DFT results

crystal	space group	case	method	remark	result	measured
yttrium hexaboride (YB6)	Pm-3m	Ti-on-Y substitution, substituted fraction x = 1/8	PET-OMat-S (machine-learned potential)	-	substitution energy E_sub 2.70 eV	-
HgGa2Po4 (101) surface	I-42m	5.5 Å thick film	r2SCAN+SOC	doubtful: it includes the strain energy of another functional's geometry	surface energy γ 0.29 J m-2	-
silica (SiO2)	P2_12_12_1	Li-on-Si substitution (site 1 of 2), substituted fraction x = 1/8	GW (G0W0@r2SCAN)	-	calculated largest energy gap near the Fermi level 3.738 eV; calculated gap between the highest occupied and lowest unoccupied levels 2.194 eV	undoped SiO2 (amorphous, fused silica): band gap 9.0 eV (298 K)
BaMgSi (010) surface	Pnma	9.5 Å thick film	DFT-r2SCAN	-	E_vac − E_VBM 2.92 eV	-
Nb5W2Mo5	C2/m	Ta substituting for Nb (next to 6 Mo, 6 Nb and 2 W), 1 in 15	r2SCAN+SOC	doubtful: it includes the strain energy of another functional's geometry	substitution energy E_sub -0.11 eV	-
SrInAlTe4	P4/nbm	-	DFT-r2SCAN	-	calculated VBM–CBM gap 1.14 eV	-
ZrAuIn (11-20) surface	P6_3mc	4.6 Å thick film	TM	doubtful: it includes the strain energy of another functional's geometry	surface energy γ 1.50 J m-2	-
Ti5Nb5Si6	Amm2	Ta substituting for Nb (next to 6 Nb, 5 Si and 4 Ti), 1 in 10	DFT-HSE06	-	near-Fermi-level density of states (DOS, window half-width ≈ 0.4 eV) 0.538 states/eV per atom	-
CaAuAl4Ge2	R-3m	-	r2SCAN+SOC	-	near-Fermi-level density of states (DOS, window half-width ≈ 0.4 eV) 0.190 states/eV per atom	-
HfTi2C2N	I4mm	neutral H interstitial defect, 30-atom supercell, referenced to the pure elements	optPBE-vdW	doubtful: it includes the strain energy of another functional's geometry	ΔE_f 1.26 eV	-
zinc silicate-I	-	Sb-on-Zn substitution (site 2 of 2), substituted fraction x = 1/12	DFT-PBEsol	-	cell spin magnetic moment 1 μ_B	-
BaCaSn	Pnma	-	PET-MAD-S 1.6 (machine-learned potential)	-	atomic volume 38.0 A^3/atom	-
LiAgGa2Se4	I-4	Te-on-Se substitution, substituted fraction x = 1/20	r2SCAN+D3(BJ)	-	substitution energy E_sub 0.64 eV	-
TiRh5Ga4 (110) surface	P4/mmm	8.3 Å thick film	DFT-HSE06	-	work function 4.72 eV	-
AlIn3N4	Amm2	-	r2SCAN+D3(BJ)	-	energy of mixing ΔE_mix (reference states: AlN and InN, both in space group P42/mnm) 63.27 meV per atom	-
Lu2S2Te (010) surface	Immm	5.2 Å thick film	DFT-PBEsol	-	E_vac − E_VBM 5.65 eV	-
Zn8S5SeTe2	P3m1	-	DFT-PBEsol	-	calculated largest energy gap near the Fermi level 0.213 eV; calculated gap between the highest occupied and lowest unoccupied levels 0.213 eV	-
Y6Ru5Ag	-	(001)-cut slab, thickness ≈ 7 Å, indexed as {110} in the underlying cubic cell, Fe substituted for the outermost Ru	DFT-PBEsol	-	work function 3.57 eV	-
Sc2PtPd	-	(110)-cut slab, around 9 Å in thickness	HISS+SOC	-	work function 3.71 eV	-
Sc2CdSnO6	R3	neutral vacant Cd site, supercell size: 40 atoms	DFT-PBEsol	-	cell spin magnetic moment 2 μ_B; maximum site-projected spin moment 0.265 μ_B	-
Zr2GaC (11-20) surface	R3m	4.9 Å thick film	DFT-r2SCAN	-	work function 3.30 eV	-
HBiSe2O6	Cc	sheet, 3 layers	HSEsol+SOC	-	calculated VBM–CBM gap 3.67 eV	-
TaV5C4	-	(100)-cut slab, approximately 12 Å thick, indexed in the ordered unit cell, with Nb on the outermost V sites	MS0	-	near-Fermi-level density of states (DOS, window half-width ≈ 0.2 eV) 0.529 states/eV per atom	-
Hf4C2SbAs	P-6m2	-	DFT-HSE06	-	calculated VBM–CBM gap 0.00 eV	-